* Ni3RuSiGe (Pm): MS-PBEl (remark: doubtful: it includes the strain energy of another functional's geometry) heat of formation -0.4 eV atom⁻¹
* Ni5Fe (P2/m): MEAM (force field) volume per atom 11 Å^3/atom